DFT results

At the TASK level, oxygen-vacancy–sulfur complex near the interface of an amorphous HfO2 film on amorphous In2O3 (z = 6.5 Å into amorphous In2O3, with z = 0 at interface 1) (remark: one site in one model; the glass itself may hold the carrier; the same calculation in HSE06 missed its lab check) shows a thermodynamic transition level ε(+2/0) relative to the valence band maximum of amorphous In2O3 of 0.52 eV.